DFT results

VFeGa (I4mm), (110) facet, 18.1 Å thick layer by HSE06 hybrid DFT => density of states within about 0.2 eV of the Fermi level 0.470 states/eV per atom
tetratantalum hafnium pentacarbide (HfTa4C5) (I4/m), (110) facet, 10.0 Å thick layer by SCAN+rVV10 => density of states within about 0.2 eV of the Fermi level 0.335 states/eV per atom
MgNi6Ge6 (P6/mmm), (10-11) facet, 11.4 Å thick layer by DFT-LDA => density of states within about 0.2 eV of the Fermi level 0.506 states/eV per atom
Au3GaSn (P21/m), (010) surface, 4.2 Å film by r2SCAN+SOC => density of states within about 0.2 eV of the Fermi level 0.369 states/eV per atom
RhCu2Al3 (P-3m1), (11-20) facet, 6.3 Å thick layer by HSE06 hybrid DFT => density of states within about 0.2 eV of the Fermi level 0.311 states/eV per atom
BaIrGeO6 (P312), (11-20) surface, 10.2 Å film by DFT (PBEsol) (remark: not the ground state; doubtful: the cell isn't fully relaxed) => density of states within about 0.2 eV of the Fermi level 0.297 states/eV per atom, spin polarisation near the Fermi level -72.61 %, largest spin moment on one atom 1.057 μB
Co2Ag (P-3m1), (10-10) facet, 6.8 Å thick layer by PBEsol+SOC => density of states within about 0.2 eV of the Fermi level 0.989 states/eV per atom, largest spin moment on one atom 1.841 μB, largest orbital moment on one atom, in size 0.100 μB
MgIn4Ga4 (I4/mmm) by DFT (PBEsol) (remark: doubtful) => density of states within about 0.2 eV of the Fermi level 0.377 states/eV per atom